compound & space group & case & functional & remark & result \\
\hline
cubic SSr$_4$Te$_3$ & #221 & - & GW (G0W0@PBE) & - & theoretical energy band gap 2.8 eV \\
trigonal Mo$_3$NbSe$_7$Te & #156 & - & r2SCAN+D3(BJ) & - & DOS near E$_F$ (about ±0.4 eV) 0.249 states/eV per atom \\
BaSc2S4O12 & P-1 & - & HSEsol & - & theoretical minimum direct energy gap 5.216 eV \\
NbO & P4/nmm & - & GGA-PBEsol & doubtful: the cell is unstable against strain in DFT & c$_{11}$ 390.8 GPa; c$_{12}$ 329.0 GPa; c$_{13}$ 157.8 GPa; c$_{33}$ 259.3 GPa; c$_{44}$ -50.11 GPa \\
trigonal Co$_2$Mg$_3$ & #164 & - & r²SCAN & - & DOS near E$_F$ (about ±0.2 eV) 0.619 states/eV per atom; spin polarization near the Fermi level -35.43 %; largest atomic spin magnetic moment 1.694 Bohr magnetons \\
monoclinic Cu$_2$LuTe$_4$Y & #10 & - & r²SCAN & - & mean Lu-site bond distance (CN = 6) 3.054 Å \\
TaVCo2 & P21/m & at 8 GPa & PET-MAD-S 1.6 (machine-learned potential) & - & mean atomic volume 13 Å³/atom \\
tetragonal CrRe$_4$Si$_3$ & #140 & - & GGA-PBEsol & - & E$_f$ -0.2 eV/atom \\
trigonal Fe$_2$Si (diiron silicide) & #164 & (0001) plane strained biaxially by +1% & LDA & - & DOS near E$_F$ (about ±0.2 eV) 0.636 states/eV per atom; spin polarization near the Fermi level 38.73 %; largest atomic spin magnetic moment 2.394 Bohr magnetons; E$_{MAE}$ (easy axis > 0) -0.055 meV per atom; magnetocrystalline anisotropy constant K (K > 0 for an easy axis) -0.862 MJ/m³; orbital moment m$_{orb}$ of the most strongly magnetic element 0.012 Bohr magnetons \\
monoclinic Al$_6$As$_2$NP$_3$ & #6 & - & GFN1-xTB (tight binding) & - & mean atomic volume 20 Å³/atom \\
cubic Ba$_2$FePtZn$_6$ & #225 & - & r²SCAN & - & mean atomic volume 22 Å³/atom \\
rhombohedral CaF$_6$Mo & #166 & keeping the SrMoF$_6$ lattice & GGA-PBEsol & - & DOS near E$_F$ (about ±0.2 eV) 0.950 states/eV per atom; spin polarization near the Fermi level 100 %; largest atomic spin magnetic moment 1.056 Bohr magnetons \\
orthorhombic AsBe$_2$N$_3$ & #36 & - & PET-OMat-S (machine-learned potential) & - & minimum optical phonon frequency ω$_{min}$ at the Γ point (imaginary modes negative) 204.4 1/cm \\
monoclinic Mn$_2$S$_4$Ti & #8 & (001) plane strained biaxially by +1.6% & GGA-PBEsol & - & mean atomic volume 15 Å³/atom \\
monoclinic Ca$_2$CdI$_2$O$_2$ & #12 & - & GGA-PBEsol & - & harmonic mean of the directional hole effective masses 0.591 m0; median optical transition energy 6.135 eV \\
RhCu2Al4 & Cmmm & +1% biaxial strain in the (001) plane & MS-PBEl & - & DOS near E$_F$ (about ±0.2 eV) 0.238 states/eV per atom \\